| compound | case | functional | remark | ETS(covered) − ETS(clean), both relative to the gas phase [eV] |
|---|---|---|---|---|
| reaction MoH2Cp2* → MoH2(Cp)* + (Cp)* on Mo(110) precovered with 1.7 (Cp) per nm² | surface cell area 1.75 nm² | RPBE//rev-vdW-DF2 | the barrier may be far too high, as the path may not begin at the reactant's lowest pose; the clean surface was searched harder than the layer; the clean surface's value is doubtful | 1.66 |
| fragmentation of adsorbed Si₃H₈ into adsorbed SiH₃SiH₂SiH₂ and one hydrogen adatom on the Si-terminated (111) face of C54 TiSi₂ precovered with chlorine at an areal density of 10.3 atoms/nm² | surface cell area 1.36 nm² | RPBE//rev-vdW-DF2 | the layer has a lower arrangement that the search missed; the surface itself rearranges; counts from the reactant's rearranged layer; the top may be too high, as its layer is in a higher form than the reactant's; may include a further rebuilding of the surface; it binds differently on the clean surface | 2.59 |